Computed values

Q: What does r2SCAN give for La₆UO₁₂ (R3̄)?
A: The net magnetization is 0.00 μ_B/atom.

Q: What does r2SCAN give for La₂₃Mg₄Ir₇ (P6₃mc)?
A: The calculated band gap E_g is 0.00 eV.

Q: What does HSE06 give for TiNbSbO6 (Cc)?
A: The calculated band gap E_g is 3.49 eV.

Task: estimate the G0W0 from r2SCAN (with r2SCAN's spin-orbit coupling added) result for Ag₂CdSiTe₂Se₂ (P1).
Answer: calculated smallest direct gap from G0W0 with spin-orbit coupling 1.92 eV and calculated difference between the direct and fundamental band gaps (G0W0+SOC) 0.00 eV

Q: What does r2SCAN+rVV10 give for the Cd₂Ga₂Se₅ (101̄) surface (P2₁)?
A: The specific surface energy is 0.50 J m⁻².

Q: What does r2SCAN+rVV10 give for Cs2NaSb (P63/mmc)?
A: The mean atomic volume is 44.4 Å³/atom.

Q: What does RPBE give for the Mg₃PdCu (010) surface (Cmcm)?
A: The Cl adsorption energy (RPBE) is -1.899 eV.

Q: What does r2SCAN give for Cs6OCl4 (R-3c)?
A: The E_f is -1.96 eV/atom.

Task: estimate the r2SCAN+rVV10 result for Li₂SiF₆ (P321).
Answer: average electron effective mass 0.66 m₀

Q: What does HSE06 give for In₇CrV₈O₃₂ (C2/m)?
A: The calculated band gap E_g is 4.21 eV.

Task: estimate the r2SCAN result for CaDy₂Te₄ (C2/m).
Answer: D_calc 5.92 g/cc and energy relative to competing phases 0 meV/atom
In experiments on CaDy2Te4 (rhombohedral), the density is 6.08 g/cm³.

Task: estimate the r2SCANh result for In₃₂BP₃₁ (P4̄3m).
Answer: calculated band gap E_g 0.00 eV

Q: What does r2SCAN give for HfGeAs (P4/nmm)?
A: The compression modulus is 122 GPa.

Task: estimate the r2SCAN+rVV10 result for BaCdSb₂ (Pnma).
Answer: mean atomic volume 32.2 Å³/atom

Task: estimate the r2SCAN+rVV10 result for the (120) surface of CsAlTe3 (P21/c).
Answer: specific surface energy 0.21 J m⁻²

Task: estimate the r2SCAN result for the (110) surface of Ti2MoAu (Fm-3m) (slab: large).
Answer: hydrogen adsorption energy calculated with the r²SCAN functional -1.15 eV, ΔE_ads(OH) at the r²SCAN level -2.242 eV and r²SCAN adsorption energy difference ΔE_H − ΔE_OH 1.09 eV